Li2ZnSnSe4 (space group Pc), Cu on Zn's site
functional: r²SCAN with HSE06 band edges
emission bandwidth at 300 K for electron capture by a center of charge 0: 0.26 eV

inverse spinel Mg2SnO4 (space group Imma), neutral O vacancy, site 8h at 0 0.02 0.24, O-rich
functional: r2SCAN
ΔE_f: 5.08 eV

Ba3Al2SnSi (space group Imm2, #44), (101) face, Ba termination above Si and, on the other side, Al termination above Al and Ba
functional: r2SCAN
mean E_surf: 0.76 J m-2
mean surface stress (f_xx + f_yy)/2 (tension positive): 0.7 N/m

α-Bi2O2(SeO3) (space group Aem2), S on O's site, site 8d at 0.42 0.15 0.17
functional: r²SCAN+rVV10 with HSE06 band edges
number of unpaired electrons in the +3 charge state: 1
number of unpaired electrons in the +2 charge state: 0.00
number of unpaired electrons in the 0 charge state: 0.00
number of unpaired electrons in the -2 charge state: 0.00